Calculated properties

## Fe2TeO6 (P42/mnm), (100) surface, ending in 3 O over Fe2Te
r2SCAN+U results
calculated gap at face: 1.93 eV

## MgHgSeS (R3m), (11-20) surface plane, outermost layer MgHgSeS, subsurface MgHgSeS
r2SCAN+rVV10 results
calculated gap at face: 0.75 eV

## calcium iron nitride Ca₆FeN₅ (P6₃/mcm), (10-12) surface plane, outermost layer Ca, subsurface N, Ca, N, Ca and Fe
DFT-r2SCAN results
calculated gap at face: 0.41 eV

## intermetallic La₃Au₃Bi₄ (I-43d), (100) surface plane, outermost layer a half layer of La₂Au₂, subsurface 2 Bi
r2SCAN+rVV10 results
calculated gap at face: 0.00 eV

## CaGeO₃ perovskite (Pnma), (100) surface plane, outermost layer 2 O, subsurface Ca
DFT-r2SCAN results
calculated gap at face: 2.40 eV

## CePO₄ (P2₁/c), (001) surface plane, outermost layer O, subsurface 2 O
r2SCAN+U results
calculated gap at face: 1.83 eV

## BaP₄Te₂ (Pnma), (001) surface plane, outermost layer Te, subsurface P, P, BaTe and 2 P
r2SCAN+rVV10 results
calculated gap at face: 1.30 eV

## Sn₂GeF₈ (C2/m), (100) surface plane, outermost layer Sn, subsurface 3 F
r2SCAN+rVV10 results
calculated gap at face: 4.00 eV

## CuAuSeS₃ (P2₁/m), (10-2) surface plane, outermost layer a half layer of Se₂S₄, subsurface S
DFT-r2SCAN results
calculated gap at face: 0.52 eV

## bandylite (Cu[B(OH)₄]Cl), (001) surface plane, outermost layer Cl, subsurface 4 H
DFT-r2SCAN results
calculated gap at face: 1.38 eV

## calcium tin oxide Ca₉Sn₃O₂ (P-3m1), (0001) surface plane, outermost layer Ca₃Sn, subsurface O, Ca₃Sn and O
DFT-r2SCAN results
calculated gap at face: 0.00 eV

## ZnPt(CN)4 (P42/mcm), (102) surface, ending in N (out of CN) over C (out of CN) and CN
DFT-r2SCAN results
calculated gap at face: 4.29 eV

## praseodymium uranium selenide Pr₂USe₅ (Pnma), (001) surface plane, outermost layer Se, subsurface 3 Se
r2SCAN+rVV10 results
remark: 4f levels left out
calculated gap at face: 0.32 eV

## Rb3SmP2S8 (P21), (001) surface, ending in Rb over S
r2SCAN+rVV10 results
remark: 4f levels left out
calculated gap at face: 2.41 eV

## barium strontium sulfide Ba₃SrS₄ (P4/mmm), (110) surface plane, outermost layer Ba₃SrS₄, subsurface Ba₃SrS₄
r2SCAN+rVV10 results
calculated gap at face: 2.32 eV

## Zn3Mn3O8 (C2/m), (001) surface, ending in half a plane of Mn over Zn
DFT-r2SCAN results
calculated gap at face: 0.11 eV

## erbium copper tin sulfide Er₃CuSnS₇ (P6₃), (10-10) surface plane, outermost layer a half layer of Cu, subsurface S
DFT-r2SCAN results
remark: 4f levels left out
calculated gap at face: 1.57 eV

## SrAg₂SiSe₄ (I222), (011) surface plane, outermost layer a half layer of Sr, subsurface Se
r2SCAN+rVV10 results
calculated gap at face: 0.50 eV

## silver magnesium indium sulfide AgMg₂InS₄ (I-42m), (001) surface plane, outermost layer a half layer of Mg, subsurface 2 S
DFT-r2SCAN results
calculated gap at face: 2.22 eV

## Sr2YTaO6 (P21/c), (10-1) surface, ending in O over O and O
DFT-r2SCAN results
calculated gap at face: 3.94 eV

## GaAl7O12 (R-3), (10-11) surface, ending in 4 O over 4 Al
DFT-r2SCAN results
calculated gap at face: 4.76 eV

## CrVO4-type VPO4 (Cmcm), (001) surface, ending in half a plane of V over O
r2SCAN+U results
calculated gap at face: 1.50 eV

## half-Heusler ScPdSb, (100) surface plane, outermost layer a half layer of Pd, subsurface ScSb
DFT-r2SCAN results
calculated gap at face: 0.00 eV

## Ba₂Sc₂(B₂O₅)(BO₃)₂ (C2/c), (101) surface plane, outermost layer a half layer of ScO₂, subsurface BO
DFT-r2SCAN results
calculated gap at face: 3.36 eV

## Cd₂Sn₂As₃P (C2), (001) surface plane, outermost layer a half layer of As, subsurface Cd
r2SCAN+rVV10 results
calculated gap at face: 0.18 eV

## Zn4InGaO7 (P63/mmc), (10-10) surface, ending in Zn2GaO4 over Zn4In2O6
DFT-r2SCAN results
calculated gap at face: 0.92 eV

## C₁₁H₁₀Cl₂CuIN₂S₂ (P-1), (1-10) surface plane, outermost layer H, subsurface HI
r2SCAN+rVV10 results
calculated gap at face: 1.67 eV

## InS (I4/mmm), (211) surface, ending in S over In
DFT-r2SCAN results
calculated gap at face: 0.30 eV

## hafnium zirconium oxide HfZrO₄ (I4₁/a), (114) surface plane, outermost layer a half layer of O, subsurface a half layer of O and HfZr
DFT-r2SCAN results
calculated gap at face: 3.81 eV

## yttrium silver telluride YAgTe₂ (P-42₁m), (101) surface plane, outermost layer Te, subsurface AgTe
r2SCAN+rVV10 results
calculated gap at face: 1.07 eV

## mercury beryllium telluride Hg₂BeTe₃ (Cmc2₁), (010) surface plane, outermost layer Te, subsurface Be
r2SCAN+rVV10 results
calculated gap at face: 0.81 eV

## HgZn3Se4 (Pmn21), (110) surface, ending in Se over Zn and Se
r2SCAN+rVV10 results
calculated gap at face: 1.12 eV